Simulation summary

When an O atom (bonded to 1 In, 2 Ga and 1 Zn; 3.08 Å from the defect) at an O vacancy (charge 0; the missing O was bonded to 2 Ga and 1 Zn; nearest metals Ga at 1.5 Å, Ga at 1.6 Å, Zn at 2.1 Å, Zn at 3.4 Å and Ga at 3.5 Å) in amorphous In-Ga-Zn-O (In:Ga:Zn = 1:2:1) is calculated with LAK on r²SCAN geometries (remark: such values missed their lab check; a learned potential made the glass), the ¹⁷O quadrupole coupling constant (C_Q) is 1.45 MHz. When an O atom (bonded to 1 In, 1 Ga and 1 Zn; 2.91 Å from the defect) at interstitial H (charge -1; as a hydroxyl; nearest metals Zn at 2.4 Å, In at 2.5 Å, Zn at 2.5 Å, Zn at 2.9 Å and Ga at 3.1 Å) in low-density amorphous InGaZnO4 (4.75 g/cm³) is calculated with r²SCAN (remark: such values missed their lab check; a learned potential made the glass; metals trap two of the electrons, and in HSE06 such forms are almost never as stable as charge +1), the ¹⁷O quadrupole coupling constant (C_Q) is -4.44 MHz and the electric-field-gradient (EFG) asymmetry η is 0.66. When an O atom (bonded to 3 Ga and 1 Zn; to 3 Ga without the defect; 2.60 Å from the defect) at an O vacancy holding two H (charge 0; as two H on metals; the missing O was bonded to 1 Ga and 3 Zn; nearest metals Ga at 1.8 Å, Zn at 2.0 Å, Zn at 2.2 Å, Zn at 2.2 Å and Ga at 3.0 Å) in amorphous In-Ga-Zn oxide (In:Ga:Zn = 1:3:2) is calculated with HSE06 on r²SCAN geometries (remark: such values missed their lab check; a learned potential made the glass; the sign means little, as η is near 1), the ¹⁷O quadrupole coupling constant (C_Q) is 2.93 MHz. We ran LAK on r²SCAN geometries on an O atom (bonded to 1 In and 2 Ga at 1.80 to 2.15 Å) in amorphous In-Ga-Zn oxide (In:Ga:Zn = 2:2:1) (defect-free, quenched sample 5) (remark: such values missed their lab check; a learned potential made the glass) and found that its ¹⁷O quadrupole coupling constant (C_Q) is 4.74 MHz. When an O atom (bonded to 4 Zn; 2.87 Å from the defect) at an O vacancy (charge 0; the missing O was bonded to 4 Zn; nearest metals Zn at 1.5 Å, Zn at 1.7 Å, Zn at 2.0 Å, Zn at 2.1 Å and Zn at 2.8 Å) in gallium zinc oxide (amorphous, 1 Ga per 5 Zn) is calculated with LAK on r²SCAN geometries (remark: such values missed their lab check; a learned potential made the glass), the ¹⁷O quadrupole coupling constant (C_Q) is 1.70 MHz. When an O atom (bonded to 4 In; 3.99 Å from the defect) at an O vacancy holding two H (charge 0; as two H on metals; the missing O was bonded to 1 In and 2 Ga; nearest metals Ga at 1.9 Å, Ga at 2.0 Å, In at 2.3 Å, In at 3.2 Å and Ga at 3.2 Å) in indium gallium oxide (amorphous, 3 In per 1 Ga) is calculated with r²SCAN (remark: such values missed their lab check; a learned potential made the glass), the ¹⁷O quadrupole coupling constant (C_Q) is 1.70 MHz and the electric-field-gradient (EFG) asymmetry η is 0.21. We ran LAK on r²SCAN geometries on an O atom (bonded to 3 In and 1 Ga at 1.87 to 2.34 Å) in amorphous In-Ga-Zn-O (In:Ga:Zn = 3:1:1) (quenched sample no. 4, free of defects) (remark: such values missed their lab check; a learned potential made the glass) and found that its ¹⁷O quadrupole coupling constant (C_Q) is 2.46 MHz. When an O atom (bonded to 1 Ga and 2 Zn; 3.14 Å from the defect) at an O vacancy holding one H (charge -1; as H on metal; the missing O was bonded to 2 Ga and 2 Zn; nearest metals Ga at 1.3 Å, Zn at 1.8 Å, Zn at 2.1 Å, Zn at 3.2 Å and Zn at 3.4 Å) in gallium zinc oxide (amorphous, 1 Ga per 1 Zn) is calculated with LAK on r²SCAN geometries (remark: such values missed their lab check; a learned potential made the glass; metals trap two of the electrons, and in HSE06 such forms are almost never as stable as charge +1), the ¹⁷O quadrupole coupling constant (C_Q) is 4.52 MHz.